CCSD(T)//PBE0-D3(BJ) gives the gas-phase reaction CuMe → Cu + Me (remark: the program warned about an electronic state) a bond dissociation enthalpy at 298 K of 246.7 kJ/mol.
CCSD(T)//PBE0-D3(BJ) gives the gas-phase reaction GeCl3(O2CH) → GeCl3 + O2CH (remark: not checked against measurements; a large T1 diagnostic; the program warned about an electronic state) a bond dissociation enthalpy at 298 K of 385.3 kJ/mol.
PBE0-D3(BJ) gives the gas-phase reaction Ru(CO)4(N2) → Ru(CO)4 + N2 (remark: this method missed its lab check) a bond dissociation enthalpy at 298 K of 36.1 kJ/mol.
CCSD(T)//PBE0-D3(BJ) gives the gas-phase reaction Ag(guan) → Ag + guan (guan: N,N'-diisopropyl-2-dimethylamidoguanidinato) (remark: not checked against measurements; the program warned about an electronic state) a bond dissociation enthalpy at 298 K of 199.0 kJ/mol.